DFT results

When Pt2CuAl4 [I4/mmm, no. 139] is calculated with OFR2, the cell volume per atom is 14.8 Å³/atom.